DFT results

[MS0] SrZn2GaSi [I4mm]: volume = 19.4 Å³ per atom
[DFT-PBEsol] rhombohedral V2MoC2 [R-3m], at the lattice parameters of TiV2C2: resistivity from phonons at 300 K (in the basal plane) = 33.47 μΩ cm, resistivity from phonons at 300 K (along c) = 24.24 μΩ cm, electron-phonon coupling constant λ = 0.962, electrons' mean free path at 300 K = 2.631 nm
[TM] orthorhombic ordered Sc0.5Al0.5N [Pmc21], uniaxial [010] strain of +1.5%: calculated band gap = 1.94 eV
[DD-r2SCANH] tetragonal ordered Ge0.5Si0.5C [P-4m2]: calculated smallest direct gap = 2.911 eV